Calculations on SnS3 in No. 11 with r2SCAN+rVV10 yield a ΔHf of -0.34 eV atom⁻¹.

Calculations on SrNbSe3 in Pnma with r2SCAN+rVV10 yield a largest local moment of 0.49 Bohr magnetons, a magnetisation μ0M of 0.00 T, an absolute spin polarisation at the Fermi level of 0.00 % and an energy of the lowest non-ferromagnetic order relative to the ferromagnetic state of -9 meV per magnetic atom.

With HSE06, we obtain for Bi2MnO6 in P312 a calculated electronic band gap of 1.91 eV.

With r2SCAN, we obtain for ZrVZn in P4mm a density ρ of 6.86 g/cc, a ΔE vs. competing phases of 33 meV per atom, an atomization energy per atom of 4.13 eV atom⁻¹ and a density of states at the Fermi level of 0.85 per eV per atom.

Calculations on Ti2Zn3Sn in Immm with r2SCAN yield a ΔHf of -0.27 eV atom⁻¹.

With r2SCAN, we obtain for Mg2Hf3Ta2N8H2 in No. 69 a modulus of rigidity (G) of 156.2 GPa and a modulus of elasticity of 383 GPa.

With r2SCAN, we obtain for Ni2Pd7Te in No. 12 (remark: the magnetic order is undecided) a net magnetic moment μ of 0.00 μB/atom.

Calculations on the (0001) face of TiCrSn4 in No. 180 with r2SCAN yield a surface formation energy of 0.79 J/m2.